{"formula": "VMn3F8", "sg": "P2, #3", "xc": "r2SCAN+U", "net spin moment [μB/atom]": 0.17}
{"formula": "Mg5CdP2N2", "sg": "P4/mmm", "xc": "r2SCAN+rVV10", "crystallographic density D_x [g/cm3]": 3.62, "energy relative to competing phases [meV per atom]": 162, "cohesive energy [eV per atom]": 3.40}
{"formula": "ordered Mg0.5Cd0.5S", "sg": "P21/c, #14", "xc": "r2SCAN+rVV10", "atomic volume [Å3/atom]": 21.7}
{"formula": "AlMg2LiS4", "sg": "Pmn21, #31", "xc": "HSE", "calculated band gap [eV]": 4.95}
{"formula": "Sr2CN2Cl2", "sg": "C2/m, #12", "xc": "GGA-PBE", "crystallographic density D_x [g/cm3]": 3.13, "energy relative to competing phases [meV per atom]": -26, "cohesive energy [eV per atom]": 5.10}
{"formula": "BaCoN", "sg": "Pnma", "case": "double counting: fixed, kelvin: 600", "xc": "PBEsol+DMFT at 600 K with a fixed double counting", "magnetic-ion character at the poorer band edge in DMFT, set to 0 if gapless or if a wide band determines the gap [%]": 0.0}
{"formula": "Ta3Ti2C3N2", "sg": "I4/mmm, #139", "case": "compare: mixture", "xc": "BEEF-vdW against the same mixture", "BEEF-vdW decomposition energy ΔE_d (compound minus competing-phase mixture) [meV per atom]": 34}
{"formula": "ZnTh6Ge2", "sg": "I4/mcm, #140", "xc": "r²SCAN", "net spin moment [μB/atom]": 0.00}
{"formula": "Cs3BO3", "sg": "P63/m, #176", "xc": "GGA-PBE", "crystallographic density D_x [g/cm3]": 3.84, "energy relative to competing phases [meV per atom]": 5, "cohesive energy [eV per atom]": 4.38}
{"formula": "fluorite-type ScH2", "sg": "Fm-3m", "xc": "the RPA on formation and cohesion (on PBE's orbitals)", "formation energy in the random phase approximation [eV per atom]": -0.68, "E_coh (RPA) [eV per atom]": 3.46, "measured": "formation enthalpy = -208 kJ/mol"}
{"formula": "Cu3CsS2", "sg": "P-3m1, #164", "xc": "GGA-PBE", "atomic volume [Å3/atom]": 28.6}
{"formula": "MnNaRb2Cl6", "sg": "I4/m, #87", "case": "element: Mn", "xc": "PBEsol+U+V (U and V by linear response)", "maximum atomic moment m_max within PBEsol+U+V [μ_B]": 3.98}